Calculated properties

* Al2Fe3CoO8 (space group Imm2), start: HSE06: G0W0 from HSE06 band gap by G0W0 from HSE06 1.96 eV, least direct gap within one spin by G0W0 from HSE06 3.82 eV, splitting of the conduction edge between the spins by G0W0 from HSE06 1.73 eV, splitting of the valence edge between the spins by G0W0 from HSE06 1.86 eV
* ferric antimonate (FeSbO4) (space group I41md), start: HSE06: G0W0 from HSE06 band gap by G0W0 from HSE06 3.47 eV, least direct gap within one spin by G0W0 from HSE06 3.88 eV, splitting of the conduction edge between the spins by G0W0 from HSE06 0.00 eV, splitting of the valence edge between the spins by G0W0 from HSE06 0.00 eV
* KZnCrO3 (space group R3m), start: HSE06: G0W0 from HSE06 band gap by G0W0 from HSE06 4.81 eV, least direct gap within one spin by G0W0 from HSE06 4.91 eV, splitting of the conduction edge between the spins by G0W0 from HSE06 0.10 eV, splitting of the valence edge between the spins by G0W0 from HSE06 0.63 eV
* NiAgF3 (space group P-31m), start: HSE06: G0W0 from HSE06 band gap by G0W0 from HSE06 5.47 eV, least direct gap within one spin by G0W0 from HSE06 5.47 eV, splitting of the conduction edge between the spins by G0W0 from HSE06 0.00 eV, splitting of the valence edge between the spins by G0W0 from HSE06 0.00 eV
* CoRbO2 (space group I-42d), start: HSE06: G0W0 from HSE06 band gap by G0W0 from HSE06 3.26 eV, least direct gap within one spin by G0W0 from HSE06 3.27 eV, splitting of the conduction edge between the spins by G0W0 from HSE06 0.00 eV, splitting of the valence edge between the spins by G0W0 from HSE06 0.00 eV
* FeZnF4 (space group Cmmm), start: HSE06: G0W0 from HSE06 band gap by G0W0 from HSE06 4.78 eV, least direct gap within one spin by G0W0 from HSE06 5.15 eV, splitting of the conduction edge between the spins by G0W0 from HSE06 0.00 eV, splitting of the valence edge between the spins by G0W0 from HSE06 0.00 eV
* chromic arsenate (CrAsO4) (space group I41md), start: HSE06: G0W0 from HSE06 band gap by G0W0 from HSE06 2.59 eV, least direct gap within one spin by G0W0 from HSE06 3.26 eV, splitting of the conduction edge between the spins by G0W0 from HSE06 0.00 eV, splitting of the valence edge between the spins by G0W0 from HSE06 0.00 eV
* MnZnO2 (space group I-42d), start: HSE06: G0W0 from HSE06 band gap by G0W0 from HSE06 2.96 eV, least direct gap within one spin by G0W0 from HSE06 2.98 eV, splitting of the conduction edge between the spins by G0W0 from HSE06 0.00 eV, splitting of the valence edge between the spins by G0W0 from HSE06 0.00 eV
* VNiF4 (space group Cmmm), start: HSE06: G0W0 from HSE06 band gap by G0W0 from HSE06 5.05 eV, least direct gap within one spin by G0W0 from HSE06 5.11 eV, splitting of the conduction edge between the spins by G0W0 from HSE06 0.06 eV, splitting of the valence edge between the spins by G0W0 from HSE06 4.03 eV
* CrCoF6 (space group P-1), start: HSE06: G0W0 from HSE06 band gap by G0W0 from HSE06 3.88 eV, least direct gap within one spin by G0W0 from HSE06 3.91 eV, splitting of the conduction edge between the spins by G0W0 from HSE06 3.99 eV, splitting of the valence edge between the spins by G0W0 from HSE06 2.03 eV
* FeZnO2 (space group Fdd2), start: HSE06: G0W0 from HSE06 band gap by G0W0 from HSE06 1.27 eV, least direct gap within one spin by G0W0 from HSE06 1.48 eV, splitting of the conduction edge between the spins by G0W0 from HSE06 0.00 eV, splitting of the valence edge between the spins by G0W0 from HSE06 0.00 eV
* zinc-blende cobaltous oxide, start: HSE06: G0W0 from HSE06 band gap by G0W0 from HSE06 2.63 eV, least direct gap within one spin by G0W0 from HSE06 2.73 eV, splitting of the conduction edge between the spins by G0W0 from HSE06 0.00 eV, splitting of the valence edge between the spins by G0W0 from HSE06 0.00 eV